Calculated properties

dinickel silicide (100)/tellurium(10-10)
functional: r²SCAN+rVV10
closest atomic contact across the interface: 2.46 Å
dipole potential step across the interface: 0.00 eV

PtSb(10-10)/tantalum disilicide (0001)
functional: r²SCAN+rVV10
ideal work of separation: 2.03 J/m²
closest atomic contact across the interface: 2.30 Å
contact potential: 0.41 eV